potassium aluminum boride (KAlB$_{14}$) (Imma); r2SCAN shifted to the HSE06 gap; zero-frequency electronic refractive index: 2.86; high-frequency dielectric constant: 8.19; refractive index at 589 nm: 3.02; optical anisotropy Δn in the long-wavelength limit: 0.114; optical birefringence at 589 nm: 0.159; Abbe value: 15
ScAcTeO$_{6}$ (P312); r2SCAN shifted to the HSE06 gap; zero-frequency electronic refractive index: 1.86; high-frequency dielectric constant: 3.46; refractive index at 589 nm: 1.89; optical anisotropy Δn in the long-wavelength limit: 0.043; optical birefringence at 589 nm: 0.047; Abbe value: 45
C$_{22}$H$_{32}$N$_{2}$NiO$_{10}$ (P1); r2SCAN+rVV10 shifted to the HSE06 gap; zero-frequency electronic refractive index: 1.67; high-frequency dielectric constant: 2.78; refractive index at 589 nm: 1.69; optical anisotropy Δn in the long-wavelength limit: 0.144; optical birefringence at 589 nm: 0.158; Abbe value: 39
actinium gallium fluoride (AcGaF$_{6}$) (R$\bar{3}$m); r2SCAN shifted to the HSE06 gap; zero-frequency electronic refractive index: 1.55; high-frequency dielectric constant: 2.41; refractive index at 589 nm: 1.56; optical anisotropy Δn in the long-wavelength limit: 0.022; optical birefringence at 589 nm: 0.022; Abbe value: 100
francium rubidium fluoride (Fr$_{3}$RbF$_{4}$) (Cmmm); r2SCAN shifted to the HSE06 gap + spin-orbit coupling; zero-frequency electronic refractive index: 1.56; high-frequency dielectric constant: 2.45; refractive index at 589 nm: 1.58; optical anisotropy Δn in the long-wavelength limit: 0.003; optical birefringence at 589 nm: 0.003; Abbe value: 66
K3Cu3Nb2S8 (C2/c); r2SCAN+rVV10 shifted to the HSE06 gap; zero-frequency electronic refractive index: 2.30; high-frequency dielectric constant: 5.28; refractive index at 589 nm: 2.46; optical anisotropy Δn in the long-wavelength limit: 0.231; optical birefringence at 589 nm: 0.288; Abbe value: 9.1
thallium mercury zirconium chloride (Tl$_{2}$HgZrCl$_{6}$) (R3); r2SCAN+rVV10 shifted to the HSE06 gap; zero-frequency electronic refractive index: 1.97; high-frequency dielectric constant: 3.87; refractive index at 589 nm: 2.05; optical anisotropy Δn in the long-wavelength limit: 0.072; optical birefringence at 589 nm: 0.086; Abbe value: 16
BaSn5Te6 (C2/m); r2SCAN+rVV10 shifted to the HSE06 gap; zero-frequency electronic refractive index: 5.04; high-frequency dielectric constant: 25.4; refractive index at 589 nm: 5.16; optical anisotropy Δn in the long-wavelength limit: 0.128; optical birefringence at 589 nm: 1.486; direct absorption onset at α = 1 μm⁻¹: 0.94 eV